DFT results

| Formula | Symmetry | Case | Method | Remark | Result | observed |
|---|---|---|---|---|---|---|
| 6H-SiC | - | - | GW (G₀W₀@PBE) | - | calculated energy band gap 2.87 eV | band gap 2.9 eV (6H) |
| Zr₂AlC MAX phase | P6₃/mmc | under an applied pressure of 3 GPa | PBEsol | - | average volume per atom 16.6 Å3/atom | - |
| Ga2TeSe | R3m | -2.4% biaxial strain in the (0001) plane | PET-OMAD-S+D3(BJ) (machine-learned potential) | - | strain energy 9.282 meV per atom; average of the two in-plane principal stresses (tension taken as positive) -2.565 GPa | - |
| BN | - | atomically thin sheet, -2.4% uniaxial strain along the shortest lattice vector | PBE | - | mean distance to the closest neighbouring atom 1.431 Å; separation of the outermost nuclei along the surface normal 0.000 Å; shortest B–X distance (X in the first shell) 1.431 Å; maximum first-shell bond length around boron 1.449 Å; in-plane transverse strain 0.551 % | - |
| Mo₄SSe₃Te₄ | Pm | -1.6% strain applied along the [010] axis | r2SCAN+rVV10 | - | maximum first-shell bond length around selenium 2.568 Å; mean ε_trans 0.324 % | - |
| GeSiO₄ | Cc | - | LDA | doubtful | hole effective mass m_h* harmonically averaged over directions 6.960 m_0 | - |
| TiMoCo4 | P-6m2 | - | SevenNet-l3i5 (machine-learned potential) | - | formation energy -0.22 eV per atom | - |
| cesium cadmium arsenide CsCd₄As₃ | R3̄m | - | PBEsol | - | formation energy -0.21 eV per atom | - |
| tantalum nitride TaN | P6̄2m | (0001) plane strained biaxially by +3%, remaining dimensions unchanged | PBEsol | doubtful: the k-mesh, or the interpolation on it, may be too coarse | average DOS within approximately ±0.2 eV of the Fermi level 0.103 states/eV per atom | - |
| niobium vanadium phosphide NbVP₂ | Imm2 | under biaxial strain of -3% in the (001) plane | PBEsol | - | average DOS within approximately ±0.2 eV of the Fermi level 0.284 states/eV per atom; mean Fermi velocity ⟨v_F⟩ 2.715 10⁵ m/s | - |
| TiSTe | - | atomically thin sheet, +3% uniaxial strain along the shortest lattice vector | r2SCAN+SOC | doubtful | average DOS within approximately ±0.2 eV of the Fermi level 0.239 states/eV per atom | - |
| CaTiO₂Se | P4/mmm | - | MACE-MPA-0 (machine-learned potential) | without LO-TO splitting | maximum zone-center phonon frequency (no LO-TO splitting) 387 cm⁻¹ | - |
| Pb₂GeSn | P3m1 | - | PBE | - | formation energy 0.26 eV per atom | - |
| Ge5Si9 | R3m | -3% biaxial strain in the (10-10) plane | PBE | - | lattice parameter c 65.39 Å; calculated density 3.552 g/cm3; mean distance to the closest neighbouring atom 2.348 Å; shortest Si–X distance (X in the first shell) 2.310 Å; maximum first-shell bond length around silicon 2.403 Å; strain perpendicular to the (101̄0) plane 1.566 % | - |
| gallium telluride GaTe | - | atomically thin sheet, +2% in-plane biaxial strain | PBE | - | hole effective mass m_h* harmonically averaged over directions 1.506 m_0 | - |
| strontium mercury arsenide SrHg₂As₂ | P3̄m1 | - | PET-OMAD-S (machine-learned potential) | - | formation energy -0.45 eV per atom | - |